{"compound": "wurtzite AlN co-doped with Zn (4.17% of cation sites) and Zr (4.17% of cation sites)", "system": "stress-free, one quasi-random Al44Zn2Zr2N48 cell, single domain", "method": "PBEsol", "remark": "the same calculation in r2SCAN+rVV10 missed its lab check", "piezoelectric coefficient d33 [pm/V]": 7.5, "piezoelectric coefficient d31 [pm/V]": -3.0, "piezoelectric coefficient d15 [pm/V]": -3.4, "film piezoelectric modulus d33,f under substrate clamping, along c [pm/V]": 5.36}
{"compound": "chlorine interstitial (Cl_i) in a-In-Ga-Zn-O with In:Ga:Zn = 1:1:4", "system": "at a site where it rests at charge -1 as a chloride ion, with Cl bonded to Zn at 2.49 Å, Zn at 2.59 Å, Zn at 2.60 Å, Fermi level at the conduction band minimum, against ½Cl2", "method": "HSE06", "remark": "a learned potential made the glass; not checked against measurements; one site in one model", "formation energy of the defect in the -1 charge state [eV]": -0.84}
{"compound": "gaseous WCl(OH)⁺", "system": "quartet, cation of: chloro(hydroxo)tungsten", "method": "ωB97X-D3(BJ)", "zero-point energy [eV]": 0.398}
{"compound": "wurtzite GaN co-doped with Li (12.5% of cation sites) and Ti (25% of cation sites)", "system": "stress-free, one quasi-random Ga30Ti12Li6N48 cell", "method": "HSE06", "remark": "this method missed its lab check", "calculated energy band gap (counting any defect levels) [eV]": 2.41}